DFT results

formula & system & functional & remark & result \\
\hline
anatase TiO2 with 1 Y for Ti and 1 interstitial Li in 16 formula units & lowest arrangement found, stress-free, space group P1 & r²SCAN+rVV10 & not checked against measurements & mean bond length of Y 2.169 Å; effective coordination number of Y 5.8; mean bond length of Ti 1.947 Å; effective coordination number of Ti 5.8; mean bond length of Li 1.943 Å; effective coordination number of Li 4.6 \\
6.25 cat.% Y-doped monoclinic (P21/c) HfO2 with charge-compensating vacancies on 1.56% of the oxygen sites and the dopants filling consecutive cation planes perpendicular to the c axis of the polar phase & stress-free, Hf30Y2O63 cell & r²SCAN+rVV10 & - & mean bond length of Y 2.207 Å \\